With HSE06, we obtain for Mg6SSeTe4 [P3m1] (+2.25% shear strain between [0001] and [11-20]) a computed energy band gap of 2.6 eV.
With MN12-SX, we obtain for the chromium iridium telluride CrIrTe [Cmcm] a computed energy band gap of 0.0 eV.